Task: estimate the r²SCAN result for tetragonal Ca1 In1 Y1 Zn1 (#99).
Answer: states at the Fermi level per eV per atom of its element (Ca 3d) 0.34, states at the Fermi level per eV per atom of its element (Y 4d) 0.69, states at the Fermi level per eV per atom of its element (Zn 3d) 0.007, states at the Fermi level per eV per atom of its element (In 5s) 0.032 and states at the Fermi level per eV per atom of its element (In 5p) 0.34

Q: What does r²SCAN+rVV10 give for KMgScS3 (P21/m)?
A: The mean Bader charge (K) is 0.84 e, the mean Bader charge (Mg) is 1.65 e, the mean Bader charge (Sc) is 1.88 e and the mean Bader charge (S) is -1.46 e.

Task: estimate the r²SCAN result for tetragonal As1 Be1 Ca1 F1 (#129).
Answer: mean electron mass 0.41 m_e

Q: What does r²SCAN give for tetragonal Ga4 Hf1 Mn2 (#139)?
A: The net moment is 0.00 μB/atom.